DFT results

Crystal; Space group; Case; Method; Remark; Result
monoclinic hafnium(IV) oxide; P21/c; migration of the Zr_Hf–V_Hf pair, path: the lowest for long-range travel along one line, charge -4; hybrid DFT (HSE06); "a rival form or path lies close; not checked against measurements"; "migration volume (positive if pressure raises the barrier) -1.3 Å³; slope of the migration barrier with tensile biaxial strain in the (001) plane -23 meV/%; slope of the migration barrier with tensile strain under uniaxial stress along [100] -35 meV/%"
the gas-phase dissociative electron attachment e⁻ + SnH2Br → SnH2 + Br⁻; -; -; PBE0-D3(BJ)//ωB97X-D3(BJ); not checked against measurements; thermochemical threshold energy at 0 K -0.83 eV
Rh(CH3CH(CH2)CH3)F3 on Al/Rh-terminated RhAl(110); -; -; RPBE//rev-vdW-DF2; the same calculation in rev-vdW-DF2 missed its lab check; formation energy (against Rh(s), CH4(g), HF(g) and H2(g)) 2.99 eV
RuI3; Pmmn; -; r2SCAN+rVV10//rev-vdW-DF2; on a k-mesh that can miss the band edges; theoretical band gap 0.2 eV
underdense amorphous InGaZnO4 of density 4.75 g/cm³; -; O atom (bonded to 1 In and 2 Ga at 1.81 to 2.15 Å), defect-free, melt-quenched sample 1; DFT (r2SCAN); "such values missed their lab check; a learned potential made the glass"; "quadrupole coupling C_Q of ¹⁷O 4.64 MHz; field-gradient asymmetry η 0.14"
gas-phase reaction MoO2Br2 + Si(OCH3)(OSiH3)3 → MoO2(OSi(OSiH3)3)Br + CH3Br; -; "second reactant: a molecular model of a methoxy group; surface modeled: silica"; ωB97X-D3(BJ); -; "reaction entropy at 298 K and 1 bar -42.6 J/(mol K); zero-point contribution to the reaction enthalpy -2.0 kJ/mol"
amorphous Ga-Zn oxide (Ga:Zn = 1:2); -; "Zn atom (neighbours O at 1.94, 1.96, 1.98, 2.11 and 2.44 Å; nearest metal Zn at 2.69 Å; 4.85 Å from the defect) at an O vacancy (charge +1; the missing O was bonded to 1 Ga and 2 Zn; nearest metals Zn at 1.4 Å, Ga at 1.8 Å, Zn at 3.0 Å, Zn at 3.3 Å and Ga at 3.4 Å)"; LAK on r2SCAN geometries; "a learned potential made the glass; this form is never the stable one in HSE06"; "net s spin on the atom (in its PAW sphere) 0.003 electrons; net p spin on the atom (in its PAW sphere) 0.002 electrons; net d spin on the atom (in its PAW sphere) 0.003 electrons"
SnS-structured monolayer SnTe; -; at +4% strain along the zigzag axis with the other axis held, in a form with the cell's two metals shifted opposite ways, on the polar form's lattice; DFT (r2SCAN); not checked against measurements; energy relative to the polar form 52.41 meV per 4-atom cell
gas-phase reaction SnH3(NMe2) → SnH2 + HNMe2; -; -; transition-state theory on ωB97M-V//PBE0-D3(BJ); not checked against measurements; "log10 of the high-pressure rate constant in s⁻¹ (200 °C) -7.9; log10 of the high-pressure rate constant in s⁻¹ (300 °C) -4.2; log10 of the high-pressure rate constant in s⁻¹ (400 °C) -1.6"
P substituting for W at the (211) twin boundary in C11b WSi2; -; one solute atom per 0.85 nm²; DFT (PBEsol); "not checked against measurements; the solute relaxes over 1 Å off that site"; segregation energy from a substitutional site in bulk WSi2 (negative if bound) (most stable site) -2.27 eV
the gas-phase dissociative electron attachment e⁻ + SiCl2(OH) → SiCl2 + OH⁻; -; -; r2SCAN-D4//ωB97X-D3(BJ); not checked against measurements; thermochemical threshold energy at 0 K 2.13 eV
wurtzite AlN; P63mc; Hg on Al's site, net spin 1 μB at charge 0 and 0 μB at charge -1; hybrid DFT (HSE06); such values missed their lab check; "emission width at 0 K (electron capture at charge 0) 0.43 eV; emission width at 0 K (hole capture at charge -1) 0.41 eV"
titanium(III) nitride; Fm-3m; ledge along [011] on the (100)-oriented surface, stepped (5 -1 1) surface, terraces 7.4 Å across, non-reconstructed one-layer step, edge termination of second-lowest PBEsol formation energy with chemical potentials halfway between their limits, most undercoordinated atom Ti (3 neighbors), depleted in N by 0.5 atoms per repeat length relative to bulk and terraces; DFT (PBEsol); -; "lowering of the step energy by relaxation (per period) 245 meV; number of missing neighbours per period (within 2.53 Å, beyond the terraces') 2; step period 2.98 Å; step height 2.11 Å"
thermal ALD of CuAl2 on Al-terminated θ-CuAl2(001) from [CuI]3, then AlI3, then H2; -; doses: 10 Pa for 2 s then 100 Pa for 10 s then 100 Pa for 10 s, with 5 s purges; a mean-field microkinetic model on optB88-vdW//rev-vdW-DF2 (worse than guessing on published processes); "this model missed its lab check; growth from the precursor alone may be false; saturation is unsure, as dense layers rebuild the surface; unlimited, CVD-like growth from an endless supply of gas, off the film's composition"; "net Al growth per cycle (200 °C) 0.00 atoms/nm²; net Cu growth per cycle (200 °C) 14 atoms/nm²; net Al growth per cycle (300 °C) 0.00 atoms/nm²; net Cu growth per cycle (300 °C) 560 atoms/nm²; net Al growth per cycle (400 °C) 0.00 atoms/nm²; net Cu growth per cycle (400 °C) 7700 atoms/nm²"
threefold-coordinated Si atom with one dangling bond and three C neighbours, near the interface between SiO2 and the polar (0001) and (000-1) faces of 4H-SiC (model no. 3); -; in the 4H-SiC, 0.7 Å away from interface 1 with SiO2, Si face (0001); hybrid DFT (HSE06); one site in one model; "net spin moment (charge state +1) 0.00 μB; length of the Si atom's shortest bond, to C (charge state +1) 1.811 Å; intrinsic atomic orbital (IAO) charge of the Si atom (charge state +1) 1.17 e"
SiCl2F2(ads) → SiCl2F(ads) + F(ads) on Si-terminated Mo5Si3(110); -; -; harmonic transition-state theory on RPBE//rev-vdW-DF2; the reactant is unbound in this method, so this means little; "log10 of the forward rate constant in s⁻¹ (200 °C) -0.6; log10 of the forward rate constant in s⁻¹ (300 °C) 1.6; log10 of the forward rate constant in s⁻¹ (400 °C) 3.2"
β-Si3N4; P63/m; interstitial Ta, charge -2, spin 1/2, about C1 symmetry, nucleus: N with 3 Si at 1.73 to 1.74 Å, 3.4 Å from the atom with the most spin; DD-PBE0 on HSE06 geometries; a lower, rearranged state exists; "isotropic ¹⁴N hyperfine coupling a 3.02 MHz; axial ¹⁴N hyperfine coupling b (A∥ = a + 2b) 0.62 MHz; quadrupole coupling eQVzz/h of ¹⁴N -2.40 MHz; net spin on the atom (in its Voronoi cell) 0.024 electrons"
O_i in a-In-Ga-O (In:Ga = 3:1); -; site where the 0 charge state forms a peroxide anion, each O coordinated to two In, at 2.09 and 2.23 Å for one O and 2.20 and 2.22 Å for the other; DD-PBE0; "a learned potential made the glass; not checked against measurements, and a related check on crystals missed; one site in one model"; "transition level below conduction band (0/-2) 0.82 eV; transition level above valence band (0/-2) 2.13 eV"
*NH3 → *NH2 + *H over Ir(211); -; -; harmonic transition-state theory on RPBE//rev-vdW-DF2; -; "log10 of the forward rate constant in s⁻¹ (200 °C) 3.5; log10 of the forward rate constant in s⁻¹ (300 °C) 5.1; log10 of the forward rate constant in s⁻¹ (400 °C) 6.2; log10 of the backward rate constant in s⁻¹ (300 °C, per site at unit coverages) 0.1; log10 of the reaction probability per collision from the gas (300 °C) -2.9"
amorphous In-Zn-O with In:Zn = 1:1; -; O atom (bonded to 2 In and 2 Zn at 1.95 to 2.23 Å), defect-free, melt-quenched sample 3; HSE06 on r2SCAN geometries; "such values missed their lab check; a learned potential made the glass"; quadrupole coupling C_Q of ¹⁷O -2.45 MHz
product complex of the gas-phase silylation WH2Cp2 + SiH4 → WH2(SiH3)Cp + CpH; -; multiplicity = 1; ωB97M-V//ωB97X-D3(BJ); "not checked against measurements; strong spin-orbit coupling is left out"; enthalpy at 298 K relative to the separated reactants -5.0 kJ/mol
gaseous CH3CHNC(N(CH3)2)NCH(CH3)2; -; -; ωB97M-V//ωB97X-D3(BJ); "not checked against measurements; the ion is at best metastable"; adiabatic electron affinity -0.12 eV
clean NiSi(010) surface (indexed in Pnma with b as the shortest axis); -; "surface Si atom (bonded to 6 Ni and Si, and to Mo of the adsorbate; 1.1 Å below the adsorbate-free surface's top heavy atom) beside intact adsorbed MoO2Cl2, adsorption density 0.89 nm⁻²"; r2SCAN ΔSCF on r2SCAN+rVV10 geometries; "its lab check passed, but had no case like this; the thin slab distorts; the surface is metastable, as it has a lower form"; "core-level Si 2p3/2 binding energy (from the Fermi level, calibrated to one measured line) 99.50 eV; core-level Si 2p3/2 binding-energy shift (relative to the substrate's own line) -0.06 eV; initial-state part of the Si 2p3/2 shift (relative to the substrate's own line) -0.08 eV; final-state (screening) part of the Si 2p3/2 shift (relative to the substrate's own line) 0.02 eV"
Mo(N(CH3)2)4 adsorbed on Si-terminated tetragonal MoSi2(112) precovered with 3.6 N(CH3)2 per nm²; -; 1.65 nm² surface supercell; rev-vdW-DF2; -; "longest Mo-N bond length within the adsorbate 1.95 Å; C-N bond length within the adsorbate 1.46 Å"